{"formula": "an O vacancy with added NH near the interface of amorphous SiO2 on monolayer MoS2", "case": "1.8 Å into the amorphous SiO2 from interface 1", "xc": "r²SCAN+rVV10", "remark": "one site in one model; this method missed its lab check", "N-H bond length, charge state 0 [angstrom]": 1.010, "nitrogen–hydrogen harmonic stretching wavenumber, charge state 0 [cm⁻¹]": 3565, "anharmonic N–H stretching frequency, charge state 0 [cm⁻¹]": 3411, "harmonic vibrational frequency of the N-D stretch, charge 0 [cm⁻¹]": 2605, "anharmonic N-D stretch wavenumber at charge state 0 [cm⁻¹]": 2523}